DFT results

We ran r²SCAN-D4//ωB97X-D3(BJ) on the gas-phase dissociation InMe(OAc) → In(OAc) + CH3 (remark: not checked against measurements) and found that its bond dissociation energy at 0 K is 0.73 eV.
We ran transition-state theory on ωB97M-V//r²SCAN+rVV10 on the reaction OH* + CF3COOH → O2CCF3* + H2O (surface group's replacement) on amorphous SiO2 with 4.1 OH groups per square nanometer (1.45 nm² slab cell) (remark: not checked against measurements; one patch of a glass that a learned potential made) and found that its log10 of the rate of crossing the barrier in s⁻¹ (from the gas at 1 Torr, per free site, 200 °C) is -3.3, its log10 of the rate of crossing the barrier in s⁻¹ (from the gas at 1 Torr, per free site, 300 °C) is -2.9, its log10 of the rate of crossing the barrier in s⁻¹ (from the gas at 1 Torr, per free site, 400 °C) is -2.6, its log10 of the rate constant of crossing the barrier in s⁻¹ (from the adsorbed state, 100 °C) is -4.2, its log10 of the rate constant of crossing the barrier in s⁻¹ (from the adsorbed state, 200 °C) is -1.0 and its log10 of the rate constant of crossing the barrier in s⁻¹ (from the adsorbed state, 300 °C) is 1.1.